| Compound | Space group | System | Theory | Remark | Result |
|---|---|---|---|---|---|
| BiSbTe₃ | R3m | Te_{Sb} | r2SCAN+rVV10 with HSE06 band edges | - | charge-state transition level (1+/0) referenced to the VBM 0.45 eV; charge-state transition level (1+/0) under the CBM 0.19 eV; charge-state transition level (0/1-) referenced to the VBM 0.45 eV; charge-state transition level (0/1-) under the CBM 0.19 eV |
| LiCaYBr₆ | P3̄1c | Zr_{Y} | DD-RSH-CAM | - | charge-state transition level (1+/0) referenced to the VBM 3.73 eV; charge-state transition level (1+/0) under the CBM 3.04 eV; charge-state transition level (0/1-) referenced to the VBM 5.30 eV; charge-state transition level (0/1-) under the CBM 1.48 eV |
| B₂O₃-II | - | Si_{B} | r2SCAN with HSE06 band edges | further charges may be stable | charge-state transition level (1+/1-) referenced to the VBM 6.27 eV; charge-state transition level (1+/1-) under the CBM 4.37 eV |
| AlGeP | P3m1 | Se_{P}, Wyck. 1b, frac. coords. 1/3 2/3 0.08 | HSE06 | further charges may be stable | charge-state transition level (1+/0) referenced to the VBM 1.25 eV; charge-state transition level (1+/0) under the CBM 0.04 eV |